Computed values

LAK run on hexagonal NbB2, P = 8 GPa finished: DOS near EF (about ±0.2 eV) = 0.327 states/eV per atom, mean Fermi velocity ⟨vF⟩ = 8.690 10⁵ m/s